Simulation summary

La on Zr's site next to W on Hf's site in HfZrO4 (Pc) (polar orthorhombic phase, Hf and Zr in alternate (001) planes, charge -2, spin 3/2, about C1 symmetry, nucleus: W with 6 O at 2.05 to 2.21 Å, part of the defect and with the most spin) was studied in HSE06 (remark: transition-metal guests' couplings missed their lab check; much of the isotropic part may be the PAW potential's error; the PAW potential made test molecules' isotropic parts too large; the orbital term is left out, and may be large; the isotropic part lacks core polarization; in a test radical the isotropic part was over 25% off the all-electron value), where its isotropic ¹⁸³W hyperfine coupling a equals -118 MHz.